Computed values

optB88-vdW on rev-vdW-DF2 geometries run on pristine Pd(111), ordered monolayer of the carboxylic acid C9H18O2 (R-COOH → RCOO* + ½ H2, R = octyl), 3.81 molecules/nm², 1 per cell (remark: not checked against measurements; r2SCAN+rVV10's magnetism here may be an artefact) finished: reaction energy per molecule (from the uncoated surface and the gas, negative if favourable) = -1.29 eV
PBE0-D3(BJ)//ωB97X-D3(BJ) (ωB97X-V for some structures) run on gas-phase ligand-exchange reaction MoCl4 + Al(C2H5)3 → Mo(C2H5)Cl3 + Al(C2H5)2Cl (remark: not checked against measurements; a far lower saddle may exist) finished: transition-state enthalpy at 298 K (relative to the separated reactants, triplet path, step 2 of 2) = -109.7 kJ/mol
DD-PBE0 on HSE06 geometries run on 4H-silicon carbide in P6_3mc, #186, Al–Mg defect pair (Al(Si)–Mg(Si)), 4H polytype, charge -1, spin 1, on the hexagonal site of Si and the quasi-cubic site of Si, about Cs symmetry, nucleus: C with 2 Si at 1.82 to 1.83 Å, 1 Al at 1.96 Å and 1 Mg at 2.13 Å, with the most spin finished: isotropic ¹³C hyperfine coupling a = 17.8 MHz, axial ¹³C hyperfine coupling b (A∥ = a + 2b) = 24.6 MHz, net spin on the atom (in its Voronoi cell) = 0.548 electrons
r2SCAN+rVV10 run on one Cd atom on free-standing monolayer h-BN with a Stone-Wales defect, where it lands from above, in a periodic sheet of 72 atoms (remark: the atom heals the defect) finished: highest filled level relative to the vacuum (on the atom's side) = -5.70 eV, lowest empty level relative to the vacuum (on the atom's side) = -1.12 eV
r2SCAN on HSE06 geometries run on monoclinic zirconia in P2_1/c, #14, C–Y defect pair (C(O)–Y(Zr)), charge 0, spin 1/2, on the O site with 3 Zr at a mean 2.09 Å, about C1 symmetry, nucleus: Zr with 7 O at 2.07 to 2.26 Å, 3.12 Å from the atom with the most spin finished: quadrupole coupling eQVzz/h of ⁹¹Zr = -39.4 MHz, net spin on the atom (in its Voronoi cell) = 0.009 electrons
r2SCAN run on AlOs in Pm-3m, #221, substrate-free layer, 0.21 nm thick, parallel to the (110) plane, 1-atomic-layer slab, [1-10] transport direction, 300 K (remark: not checked against measurements; the relaxation wasn't fully converged; magnetic here, unlike the bulk, perhaps spuriously) finished: ballistic conductance per width (Fermi level shifted by -0.2 eV) = 4.74 G₀/nm, ballistic conductance per width (Fermi level shifted by -0.1 eV) = 4.40 G₀/nm, ballistic conductance per width (Fermi level shifted by +0.1 eV) = 4.16 G₀/nm, ballistic conductance per width (Fermi level shifted by +0.2 eV) = 4.18 G₀/nm
rev-vdW-DF2 run on unpassivated (110) face of rutile-structured GeO2, ordered monolayer of the carboxylic acid C19H38O2 (R-COOH → RCOO* + H*, R = octadecyl, H* on a surface anion), 4.2 molecules/nm², 3 per cell (remark: this kind of calculation missed its lab check; sensitive to the slab's thickness; such changes were mostly too negative) finished: change in work function on coating (the step in the vacuum level, with no band bending) = -1.71 eV
rev-vdW-DF2 run on SiH3CH3(ads) → SiH2CH3(ads) + H(ads) on MoSi2(112) (tetragonal, Si termination, F precoverage 16.9 nm⁻²), A = 1.24 nm² (remark: this method missed its lab check on clean surfaces' barriers; the surface itself rearranges; the layer rearranges into a higher form than its reference, and a lower one may exist; an adsorbed state may be short-lived; the layer has a lower arrangement that the search missed; may include a further rebuilding of the surface; only an estimate, as no saddle converged) finished: reverse activation barrier from the separately adsorbed products = 0.92 eV
r2SCAN run on gallium arsenide, Ca atom occupying a Ga lattice site (Ca(Ga)), net charge -1 e (remark: such values missed their lab check; one k-point can split like atoms by about 0.3 eV) finished: initial-state As 3d binding-energy shift from the perfect crystal (mean over 4 atoms 2.7 Å from the defect's centre) = -0.97 eV
transition-state theory on r2SCAN+rVV10 run on glassy Hf2Si2O5N2, reaction Si-N + H2 → Si-H + H-N of one molecule with one Si-N bond, at one 1.68 Å bond picked for a low transition state, with the attacked Si bonded to 2 O and 2 N, and the leaving N to 2 Si and 1 Hf at angles of 121° and 128° to the bond (remark: not checked against measurements; a learned potential made the glass; other bonds change too; may be several orders of magnitude too high; the search is unsure in glasses with a metal; the attacked bond doesn't fully break; no tunnelling or back reaction) finished: log10 of the rate per bond in s⁻¹ (in equilibrium with the gas at 1 bar, 25 °C) = -19.0
r2SCAN run on H-decorated B_C near the interface of SiO2 on 4H-SiC(11-20), 2.2 Å deep in the 4H-SiC, measured from interface 1 (remark: one site in one model; shallow levels aren't counted) finished: stable charge with the Fermi level at the VBM of 4H-SiC = 1 e, stable charge with the Fermi level at the CBM of 4H-SiC = 0.00 e
HSE06 run on InAl3As4 in P-43m, interstitial Pt, an ordered alloy (remark: a lower state may be missing; a charge may not be stable; this method missed its lab check) finished: lowest stable charge = -1 e
r2SCAN ΔSCF run on a-In–Ga–Zn–O with cation ratio In:Ga:Zn = 1:3:6, Zn atom (neighbours O at 1.93, 2.00 and 2.01 Å; H at 1.64 Å; nearest metal Zn at 2.93 Å; 1.64 Å from the defect) at an O vacancy holding one H (charge +1; as H on metal; the missing O was bonded to 4 Zn; nearest metals Zn at 1.8 Å, Zn at 2.1 Å, Zn at 2.7 Å, Zn at 2.8 Å and Ga at 3.5 Å) (remark: not checked against measurements; a learned potential made the glass; without the cell's charged background, about 0.2 eV higher per unit of positive charge) finished: core-level Zn 2p binding-energy shift (relative to its element's mean in the defect-free film) = 0.28 eV
r2SCAN+rVV10//rev-vdW-DF2 run on elementary step cyclo[CH(SiI2)CHCHCHCH]* → (Cp)* + SiI2* on Ni/Si-terminated (010) NiSi in the b < a < c axis convention (remark: not checked against measurements; a bond is so stretched that an adsorbate may be little more than its pieces) finished: reaction energy (each species adsorbed separately) = -0.37 eV
rev-vdW-DF2//r2SCAN+rVV10 run on fluorinated anatase TiO2(101) with an F coverage of 10.3 nm⁻², reaction Ti(NH3)2* + 4 F* → Ti vacancy + TiF4(NH3)2(g) at a top Ti atom (originally bonded to 4 O and 2 F), cell area 1.16 nm² (remark: not checked against measurements; a state may be metastable) finished: desorption energy of the etch product = 2.90 eV
HSE06 at r2SCAN's lattice run on cadmium telluride, P–vacancy defect pair (P(Te)–V(Te)), charge +1, Cs symmetry, local vibrational mode: the 3rd highest of 4 found about its light atoms, mainly a stretch of Cd-P finished: harmonic wavenumber (64-site cell, one k-point) = 281 cm-1
RPBE ΔSCF on r2SCAN+rVV10 geometries run on pristine C54 TiSi2(001), Cl atom (bonded to Ti of the surface; Cl-surface Ti 2.31 Å; one of 2 alike) of reacted GeCl4 (split into Ge (on Si) and 4 × Cl (on Ti)), adsorbed at an areal density of 0.64/nm² (remark: its lab check passed, but had no case like this; the thin slab distorts; the surface is metastable, as it has a lower form; other products may be lower) finished: core-level Cl 2p3/2 binding energy (from the Fermi level, calibrated to one measured line) = 198.30 eV
HSE06 run on ZnS (wurtzite), Cd content 16.7% of cation sites, stress-free, Zn40Cd8S48 SQS supercell, one configuration (remark: not checked against measurements) finished: lattice constant a = 3.889 Å, lattice constant c = 6.358 Å
LAK on r2SCAN geometries run on amorphous In-Ga-Zn oxide (In:Ga:Zn = 2:3:1), O atom (bonded to 1 Ga and 2 Zn; 3.84 Å from the defect) at an O vacancy (charge 0; the missing O was bonded to 2 Ga and 1 Zn; nearest metals Ga at 1.6 Å, Ga at 1.7 Å, Zn at 2.7 Å, Ga at 3.4 Å and Zn at 3.5 Å) (remark: such values missed their lab check; a learned potential made the glass) finished: quadrupole coupling C_Q of ¹⁷O = 4.17 MHz
HSE06 run on ferroelectric orthorhombic hafnium oxide, N–Sr defect pair (N(O)–Sr(Hf)), charge 0, spin 1/2, on the O site with 3 Hf at a mean 2.10 Å, about C1 symmetry, nucleus: O with 3 Hf at 2.06 to 2.15 Å, 2.65 Å from the atom with the most spin (remark: the electron may be partly the host's own) finished: net p spin on the atom (in its PAW sphere) = 0.026 electrons
ωB97M-V//r2SCAN+rVV10 run on surface-fluorinated α-Al2O3(0001), 10.2 F nm⁻², reaction Al* + 3 F* + Si(CH3)3(OCH3)(g) → Al vacancy + AlF2(OCH3)(g) + SiF(CH3)3(g) at a top Al atom (originally bonded to 3 F and 3 O), on a reconstructed surface, cell area 1.37 nm² (remark: r2SCAN+rVV10 missed its lab check on which materials etch; the surface has many rebuilt forms, and lower ones may exist) finished: overall reaction energy per atom removed = 4.60 eV
HSE06 run on CuAu-I ordered In0.5Ga0.5As in P-4m2, #115, Be–vacancy defect pair (Be(Ga)–V(As)), chemically ordered alloy, most stable configuration at every charge state (remark: not checked against measurements) finished: lowest principal value of the elastic dipole (positive if it expands the crystal) (charge +2, Fermi level at the valence band top) = 1.3 eV, middle principal value of the elastic dipole (positive if it expands the crystal) (charge +2, Fermi level at the valence band top) = 3.0 eV, highest principal value of the elastic dipole (positive if it expands the crystal) (charge +2, Fermi level at the valence band top) = 10.8 eV
HSE06 run on zircon-type ZrSiO4, Al–Y defect pair (Al(Si)–Y(Zr)), charge -1, spin 1/2, about Cs symmetry, nucleus: Al with 4 O at 1.70 to 1.80 Å, part of the defect, 1.8 Å from the atom with the most spin (remark: the isotropic part lacks core polarization) finished: principal ²⁷Al hyperfine value (smallest in size) = -20.2 MHz, principal ²⁷Al hyperfine value (middle in size) = -24.2 MHz, principal ²⁷Al hyperfine value (largest in size) = -25.0 MHz
r2SCAN+rVV10 run on initially bare α-MoO3(010), after adsorbing 3.1 HBr per nm², removal of one surface atom as H2O(g), 1.29 nm² cell (remark: not checked against measurements; a rebuilt layer, which a real surface needn't reach; an upper bound; the slab may be too thin) finished: removal energy (at the easiest site found, with any ligands taken from the surface) = 1.49 eV
r2SCAN run on gallium nitride, Be–F defect pair (Be(Ga)–F(i)), charge 0, atom: Be with 1 F at 1.62 Å and 3 N at 1.72 to 1.79 Å, part of the defect finished: Bader charge of Be (ground state) = 1.71 e
LAK on r2SCAN geometries run on a-In–Ga–Zn–O with cation ratio In:Ga:Zn = 1:4:1, O atom (bonded to 2 Ga and 1 Zn; 3.05 Å from the defect) at an O vacancy holding one H (charge -1; as H on metal; the missing O was bonded to 1 In, 2 Ga and 1 Zn; nearest metals Zn at 2.1 Å, In at 2.2 Å, Ga at 2.2 Å, Ga at 2.8 Å and Zn at 3.1 Å) (remark: such values missed their lab check; a learned potential made the glass; it may ionize in a larger cell; metals trap two of the electrons, and in HSE06 such forms are almost never as stable as charge +1) finished: quadrupole coupling C_Q of ¹⁷O = 5.29 MHz
r2SCAN-D4//ωB97X-D3(BJ) run on gaseous SeMe(NHtBu), name: (tert-butylamido)(methyl)selenium (remark: not checked against measurements; an electronic state is unsure; the ion is at best metastable) finished: anion vertical detachment energy (the anion is in loosely held pieces) = 2.22 eV
harmonic transition-state theory on rev-vdW-DF2 run on reaction Hf(CH3)2(NH3)Cp2* → Hf(CH3)2Cp2* + NH3* on Hf/N-terminated HfN(100) (remark: this method missed its lab check on barriers; an adsorbed state has a lower form, perhaps behind a barrier; no saddle was found on the path) finished: log10 of the backward rate constant in s⁻¹ (300 °C, per site at unit coverages) = 13.1
r2SCAN+rVV10 run on MeOH adsorbed on a free monolayer of MoSe2, coverage 0.66 per nm², intact (remark: not checked against measurements) finished: adsorption energy (negative if bound) = -0.24 eV
LAK on r2SCAN geometries run on a-In–Ga–Zn–O with cation ratio In:Ga:Zn = 1:2:1, O atom (bonded to 2 In and 1 Ga; 2.83 Å from the defect) at an O vacancy holding one H (charge +1; as H on metal; the missing O was bonded to 1 In and 2 Ga; nearest metals Ga at 1.8 Å, Ga at 2.2 Å, In at 3.3 Å, In at 3.4 Å and Ga at 3.5 Å) (remark: such values missed their lab check; a learned potential made the glass) finished: quadrupole coupling C_Q of ¹⁷O = 5.48 MHz
HSE06 on r2SCAN geometries run on amorphous In-Ga oxide (In:Ga = 2:1), In atom (neighbours O at 2.12, 2.14, 2.17, 2.23, 2.23 and 2.43 Å; nearest metal Ga at 3.13 Å; 4.7 Å from the defect) at an O vacancy (charge +1; the missing O was bonded to 2 In and 1 Ga; nearest metals Ga at 1.8 Å, In at 2.1 Å, In at 2.3 Å, In at 3.2 Å and Ga at 3.3 Å) (remark: a learned potential made the glass; the structure isn't a minimum in HSE06; it may ionize in a larger cell; this form is never the stable one in HSE06) finished: net s spin on the atom (in its PAW sphere) = 0.005 electrons, net p spin on the atom (in its PAW sphere) = 0.001 electrons, net d spin on the atom (in its PAW sphere) = 0.000 electrons
optB86b-vdW on r2SCAN geometries run on zirconium disilicide in Cmcm, #63, Be diffusion by exchange with a vacancy, Si-site substitution with a V_Si partner, c < a < b setting, rich conditions bounded by elemental references or zero vacancy formation energy, other phases neglected (remark: the same calculation in r2SCAN missed its lab check; diffusion in real samples may be far faster) finished: activation energy of diffusion with equilibrium vacancies (Zr-rich) = 1.51 eV, activation energy of diffusion with equilibrium vacancies (Si-rich) = 2.51 eV